Computed values

* manganese platinum silicide MnPtSi2 in P2_1, No. 4, spins ferromagnetic: r²SCAN density of states within about 0.2 eV of the Fermi level 0.423 states/eV per atom, spin polarisation near the Fermi level -16.88 %, largest spin moment on one atom 2.374 μB
* titanium rhenium selenide TiReSe4 in P2/m, No. 10: r2SCAN+rVV10 density of states within about 0.2 eV of the Fermi level 0.473 states/eV per atom
* intermetallic La2Co2Pb in R-3m, No. 166, on the lattice of La2Co2Ge: HSE density of states within about 0.2 eV of the Fermi level 0.876 states/eV per atom
* Ge2Se3 in R-3: rev-vdW-DF2 density of states within about 0.2 eV of the Fermi level 0.614 states/eV per atom
* intermetallic La5Ag4Sn in P4/mmm, No. 123, +2.25% shear strain between [110] and [001]: BLYP density of states within about 0.2 eV of the Fermi level 1.164 states/eV per atom, energy relative to the unstrained cell 0.707 meV/atom, shear stress 0.346 GPa
* intermetallic FeRh4ZnCd2 in P4/mmm, No. 123, on the lattice of FeRh4ZnIn2: HSE12 density of states within about 0.2 eV of the Fermi level 0.294 states/eV per atom, spin polarisation near the Fermi level -51.00 %, largest spin moment on one atom 3.826 μB
* LuYAsSb in R3m, No. 160: r²SCAN density of states within about 0.2 eV of the Fermi level 0.115 states/eV per atom, shear modulus (Hill average) 49.36 GPa, Young's modulus (Hill average) 121.0 GPa, elastic constant C11 133.1 GPa, elastic constant C12 35.71 GPa, elastic constant C13 49.78 GPa
* intermetallic Ta4AlSn in I422, No. 97, on the lattice of Ta4AlGe: r²SCAN density of states within about 0.2 eV of the Fermi level 0.592 states/eV per atom
* copper gallium antimonide Cu6GaSb in Pmm2, No. 25: LDA density of states within about 0.2 eV of the Fermi level 0.269 states/eV per atom
* intermetallic MnRh2Ga in Fm-3m, No. 225: N12-SX density of states within about 0.2 eV of the Fermi level 0.391 states/eV per atom, spin polarisation near the Fermi level 49.60 %, largest spin moment on one atom 3.765 μB
* intermetallic LaTa2Sn2 in I4/mmm, No. 139, on the lattice of LaTa2Ge2: r²SCAN density of states within about 0.2 eV of the Fermi level 0.297 states/eV per atom
* Zr4W in I4/m: WC density of states within about 0.2 eV of the Fermi level 1.259 states/eV per atom
* Ru4CoAu4 in I4/mmm: MS0 density of states within about 0.2 eV of the Fermi level 0.769 states/eV per atom, spin polarisation near the Fermi level -8.23 %, largest spin moment on one atom 2.376 μB
* lead cadmium tin telluride PbCdSnTe3 in P3m1, No. 156, +3.6% biaxial strain in the (0001) plane: LDA density of states within about 0.2 eV of the Fermi level 0.047 states/eV per atom
* scandium manganese copper silicide Sc2MnCuSi4 in Amm2, No. 38: GGA-PBEsol density of states within about 0.2 eV of the Fermi level 0.499 states/eV per atom
* intermetallic Pt3In in I4/mmm, No. 139: r2SCAN+SOC density of states within about 0.2 eV of the Fermi level 0.771 states/eV per atom, mean Fermi velocity 3.286 10⁵ m/s
* θ-TaN in P-6m2, No. 187, +4.5% shear strain between [1-100] and [11-20]: r²SCAN density of states within about 0.2 eV of the Fermi level 0.019 states/eV per atom, energy relative to the unstrained cell 16.34 meV/atom, shear stress 10.93 GPa
* Au5Al in P4/mmm: HISS density of states within about 0.2 eV of the Fermi level 0.223 states/eV per atom
* Pd2Cu3In2 in C2/m, on the lattice of Pd2Au3In2: GGA-PBEsol density of states within about 0.2 eV of the Fermi level 0.331 states/eV per atom, shear modulus (Hill average) 13.66 GPa, Young's modulus (Hill average) 37.79 GPa, Poisson's ratio (Hill average) 0.384, longitudinal speed of sound in a polycrystal 2.877 km/s, transverse speed of sound in a polycrystal 1.250 km/s
* Ni4Cu5 in I4/mmm: HSE density of states within about 0.2 eV of the Fermi level 0.317 states/eV per atom, spin polarisation near the Fermi level -31.25 %, largest spin moment on one atom 0.851 μB
* intermetallic V4Mn3 in R-3m, No. 166: r²SCAN density of states within about 0.2 eV of the Fermi level 0.556 states/eV per atom
* HfTi4MoSi4 in P4/m, +2.4% uniaxial strain along [110]: GGA-PBEsol density of states within about 0.2 eV of the Fermi level 0.459 states/eV per atom, energy relative to the unstrained cell 6.990 meV/atom, uniaxial stress, positive in tension 6.212 GPa
* SiSb in R3m, No. 160: rVV10 density of states within about 0.2 eV of the Fermi level 0.034 states/eV per atom, shear modulus (Hill average) 19.88 GPa, Young's modulus (Hill average) 49.25 GPa, elastic constant C11 96.48 GPa, elastic constant C12 25.98 GPa, elastic constant C13 14.41 GPa
* chromium iron sulfide CrFe3S4 in P-43m, No. 215: r²SCAN (remark: doubtful: the cells may be in different spin or electronic states, so their differences needn't come from the stated change) density of states within about 0.2 eV of the Fermi level 0.838 states/eV per atom, spin polarisation near the Fermi level -100 %, largest spin moment on one atom 3.285 μB
* intermetallic WNiCoCu in F-43m, No. 216: GGA-PBEsol (remark: doubtful) density of states within about 0.2 eV of the Fermi level 0.987 states/eV per atom, largest spin moment on one atom 0.655 μB
* ZrNbSi2Bi2 in P4mm, -2.4% uniaxial strain along [001]: GGA-PBEsol (remark: doubtful) density of states within about 0.2 eV of the Fermi level 0.323 states/eV per atom
* Ta2W3C2N3 in Amm2, -3% biaxial strain in the (010) plane: GGA-PBEsol density of states within about 0.2 eV of the Fermi level 0.186 states/eV per atom, energy relative to the unstrained cell 56.25 meV/atom, mean in-plane stress, positive in tension -29.50 GPa
* intermetallic PtAg3 in I4/mmm, No. 139: BLYP density of states within about 0.2 eV of the Fermi level 0.291 states/eV per atom, mean Fermi velocity 9.378 10⁵ m/s
* gold germanide Au8Ge in I4/mmm, No. 139: r²SCAN (remark: doubtful) density of states within about 0.2 eV of the Fermi level 0.292 states/eV per atom
* A15 Zr3Au in Pm-3n: HSE12s density of states within about 0.2 eV of the Fermi level 0.656 states/eV per atom
* palladium bismuth arsenide Pd6BiAs in R-3m, No. 166, -0.75% uniaxial strain along [0001]: GGA-PBEsol density of states within about 0.2 eV of the Fermi level 0.598 states/eV per atom, energy relative to the unstrained cell 0.465 meV/atom, uniaxial stress, positive in tension -1.395 GPa
* Ta2Mn4GeSi in P4/mmm, on the lattice of V2Mn4GeSi: HSE density of states within about 0.2 eV of the Fermi level 0.553 states/eV per atom, shear modulus (Hill average) 150.6 GPa, Young's modulus (Hill average) 401.4 GPa, elastic constant C11 640.4 GPa, elastic constant C12 285.8 GPa, elastic constant C13 264.6 GPa